Formula; Case; Functional; Remark; sum of net atomic Bader charges over the adsorbate [e]; Change in work function due to adsorption [eV]; Highest harmonic wavenumber of the adsorbate [1/cm]
SiH4 adsorbed on Mo(321) already carrying 3.6 N(CH3)2 adsorbates per square nanometre; 1.11 nm² surface supercell; rev-vdW-DF2; "an adsorbed state may be short-lived; only a state on top of the layer, and a chemisorbed one may have been missed; it may split as it lands"; 0.00; 0.07; 2182
adsorbed hydrogen atom on an iridium (211) surface already carrying 1.6 cyclopentadienyl ligands per square nanometer; 1.82 nm² surface supercell; rev-vdW-DF2; -; -0.17; 0.02; 1381